First-principles data

* InKGe₂O₆(001) surface (No. 15), 5.4 Å film: HSE surface energy 1.0 J/m²
* SnSeTe (C2/m), (100) surface, 11.6 Å film: HSE (remark: doubtful: it includes the strain energy of another functional's geometry) surface energy 0.1 J/m²